Computed values

According to r²SCAN+rVV10, Ga(001) on an α-W(111) substrate has an interface separation energy of 4.20 J/m^2, a minimum distance across the interface d_min of 2.59 Å and a contact potential across the interface of -0.0414 eV. At the r²SCAN+rVV10 level, R-3m Bi2Te3(0001) on P-3m1 ZrS2(0001) shows an interface separation energy of 0.250 J/m^2, a minimum distance across the interface d_min of 3.55 Å and an interface dipole of -0.486 eV. According to r²SCAN+rVV10, Pt(100) on an Os(101̄0) substrate, fit 4 has an interface separation energy of 5.69 J/m^2, a minimum distance across the interface d_min of 2.57 Å and a contact potential across the interface of 0.608 eV. According to r²SCAN+rVV10, Co(0001) on SrO(001) (rock salt structure) (remark: this method failed a lab check: a work of adhesion's change between two substrates) has a work of interfacial separation per unit area of 1.00 J/m^2, a metal–substrate work of adhesion Wa (not exceeding 2σ_metal) of 1.00 J/m^2 and an angle of contact of 127 °. According to r²SCAN+rVV10, Rh(100) on a SrO(100) substrate (remark: this method failed a lab check: work of separation) has an interface separation energy of 1.35 J/m^2. At the r²SCAN+rVV10 level, BaCu₂O₂(101) on a Ba₂ZnO₃(001) substrate shows an interface separation energy of 1.73 J/m^2, a minimum distance across the interface d_min of 1.90 Å and an interface dipole of -0.676 eV. According to r²SCAN+rVV10, ErAs(100) on a RuO₂(110) substrate has an interface separation energy of 1.62 J/m^2, a minimum distance across the interface d_min of 2.11 Å and a contact potential across the interface of -1.40 eV. At the r²SCAN+rVV10 level, Te₄O₉(0001) on a hexagonal MoTe₂(0001) substrate shows an interface separation energy of 0.314 J/m^2, a minimum distance across the interface d_min of 3.44 Å and an interface dipole of 0.0157 eV. At the r²SCAN+rVV10 level, Fm-3m Cu(100) on P-43m Cu3NbSe4(100) (remark: this method failed a lab check: work of separation) shows an interface separation energy of 0.993 J/m^2. According to r²SCAN+rVV10, Ag(100) on a Gd₂BiO₂(001) substrate has an interface separation energy of 2.25 J/m^2, a minimum distance across the interface d_min of 2.90 Å and a contact potential across the interface of 0.273 eV. At the r²SCAN+rVV10 level, Sr(0001) on a LuNiSb(110) substrate (remark: this method failed a lab check: work of separation) shows an interface separation energy of 1.45 J/m^2. At the r²SCAN+rVV10 level, SrZnO₂(001) on a FeP₂(001) substrate shows an interface separation energy of 1.68 J/m^2, a minimum distance across the interface d_min of 1.89 Å and an interface dipole of -0.993 eV. According to r²SCAN+rVV10, AlP(110) on an UN₂(110) substrate has an interface separation energy of 2.24 J/m^2, a minimum distance across the interface d_min of 1.88 Å and an interface dipole of 2.22 eV. According to r²SCAN+rVV10, Fm-3m Au(111) on P21/c Pd7Se2(10-1) has an interface separation energy of 2.36 J/m^2, a minimum distance across the interface d_min of 2.60 Å and a contact potential across the interface of 0.192 eV. According to r²SCAN+rVV10, Pt₆Si₅(001) on an α-W(110) substrate has an interface separation energy of 4.47 J/m^2, a minimum distance across the interface d_min of 2.57 Å and a contact potential across the interface of 0.243 eV. According to r²SCAN+rVV10, Nb(110) on a B₆P(011̄2) substrate (remark: this method failed a lab check: work of separation) has an interface separation energy of 4.23 J/m^2.